Calculated properties

[HISS] a Si vacancy near the interface of Al2O3 on Si(001), 4.6 Å into the Si from interface 1, the upper (001) face of Si against Al2O3, at a site bonded to 4 Si (remark: one site in one model; a nearby site is lower; a lower state of another sort isn't counted; includes a wider rearrangement of the stack; not converged with the cell's size; the same calculation in HSE06 missed its lab check): transition level above valence band of Si (+1/0) = 0.12 eV